Computed values

| compound | case | functional | remark | log10 of the uptake rate on TiN(100) over that on SiO2 (150 °C) | log10 of the uptake rate on TiN(100) over that on SiO2 (250 °C) | log10 of the uptake rate on TiN(100) over that on SiO2 (350 °C) |
|---|---|---|---|---|---|---|
| bare TiN(100) versus amorphous SiO$_2$ with 4.1 OH per nm² | initial uptake of bis(tert-butylimido)bis(dimethylamido)molybdenum with no inhibitor, P$_{prec}$ = 10 Pa | transition-state theory on optB88-vdW//r²SCAN+rVV10 (no better than guessing on published processes) | r2SCAN+rVV10 missed its lab check on sticking probabilities; first steps on ideal surfaces, not a film's selectivity; one patch of a glass that a learned potential made; the slab has a lower form; this approach missed its lab check on selectivity; uptake on SiO2 may be too high; uptake on TiN(100) may be too high | 0.0 | 0.0 | 0.0 |